| crystal | symmetry | system | theory | remark | result |
|---|---|---|---|---|---|
| Sc-doped AlN in the planar-constrained layered hexagonal phase (41.7% overall cation substitution, dopants only in every other (0001) plane) | - | Al28Sc20N48 periodic cell, no epitaxial constraint, relaxed lattice | HSE06 on r2SCAN+rVV10 geometries | not checked against measurements | energy relative to the wurtzite phase 71.8 meV per formula unit |
| Ir | Fm-3m | in uniaxial strain normal to (100), lateral lattice held | RPBE | past the first instability in r2SCAN | true tensile stress (at 30% tensile strain) 49.3 GPa |
| Mo(110), with half a layer of O in threefold hollows (2×1) | - | surface Mo atom (bonded to O and 10 Mo, and to C of the adsorbate; 1.2 Å below the adsorbate-free surface's top heavy atom) beside intact adsorbed 3-hexyne, coverage 0.89 per nm² | RPBE ΔSCF on r2SCAN+rVV10 geometries | its lab check passed, but had no case like this; a bond of the surface opens | core-level Mo 3d5/2 binding energy (from the Fermi level, calibrated to one measured line) 227.92 eV; core-level Mo 3d5/2 binding-energy shift (relative to the substrate's own line) 0.03 eV |
| reaction Pt(CH3)2(cod)(g) + 2 SiH2Cl2(g) → PtSi(s) + CH2CHCCH(g) + SiCl2(g) + 2 C2H2(g) + 3 H2(g) + 2 CH3(g) + 2 HCl(g) | - | cod: 1,5-cyclooctadiene | r2SCAN+rVV10//rev-vdW-DF2 | this method missed its lab check, putting depositions too far uphill | electronic reaction energy 12.97 eV; reaction free energy with each gas at 1 bar (200 °C) 5.99 eV; reaction free energy with each gas at 1 bar (300 °C) 4.75 eV; reaction free energy with each gas at 1 bar (400 °C) 3.51 eV |
| low-density a-InGaZnO4 model with ρ = 5.53 g·cm⁻³ | - | O atom (bonded to 1 Ga and 3 Zn; 3.79 Å from the defect) at interstitial H (charge -1; as a hydroxyl; nearest metals In at 2.5 Å, Ga at 2.5 Å, Ga at 2.6 Å, Zn at 2.6 Å and In at 3.1 Å) | HSE06 on r2SCAN geometries | such values missed their lab check; a learned potential made the glass; metals trap two of the electrons, and in HSE06 such forms are almost never as stable as charge +1; includes a lasting rearrangement of the glass | quadrupole coupling C_Q of ¹⁷O 1.77 MHz |
| bare (100) face of TiN | - | reaction [C4H10O3Si]H* + MoCl5 → [C4H10O3Si]MoCl4* + HCl at a full inhibitor layer of butyltrihydroxysilane (bound by Si(nBu)(OH)3 → SiC4H11O3* + ½ H2; 5.6 per nm²), 1.78 nm² of surface per supercell | rev-vdW-DF2//r2SCAN+rVV10 | not checked against measurements; from a constrained structure, not a true saddle; its electronic state is in doubt; the adsorbed precursor is ionized, so this holds only at about one per cell | activation barrier (from the adsorbed state) 5.62 eV |
| amorphous HfO2 surface bearing 6.7 OH groups per nm² | - | reaction O-H* + Ru(tmm)(CO)3 → O-Ru(CO)3(tmm·H)* (Ru(tmm)(CO)3 = tricarbonyl(trimethylenemethane)ruthenium) at a full inhibitor layer of butylphosphonic acid (bound by BuPO3H2 + OH* → PC4H10O3* + H2O; 3.3 per nm²), surface cell area 1.19 nm², p = 10 Pa | transition-state theory on rev-vdW-DF2//r2SCAN+rVV10 | not checked against measurements; a higher saddle may lie on the way; from a constrained structure, not a true saddle; one patch of a glass that a learned potential made; with estimated vibrations | log10 of the rate constant of the reaction from the adsorbed state in s⁻¹ (250 °C) -14.4 |
| H-capped silicon (100)-(2×1) surface, one H on each atom of the dimers | - | reaction Si-H* + SiH3Cl → Si-Cl* + SiH4, 1.18 nm² of surface per supercell | rev-vdW-DF2//r2SCAN+rVV10 | r2SCAN+rVV10 missed its lab check on barriers | activation barrier (from the adsorbed state) 1.60 eV; transition-state energy (relative to the separated reactants) 1.34 eV |